DFT results

ωB97X-D3(BJ) gives gaseous AsH⁻ (doublet, anion of: arsenic monohydride) an As–H distance of 1.540 angstrom.
ωB97X-D3(BJ) gives gaseous AsHMe (name: hydrido(methyl)arsenic) a center-to-ligand As-H separation of 1.524 angstrom, an As–C distance of 1.962 angstrom and a θ(C–As–H) of 94 degrees.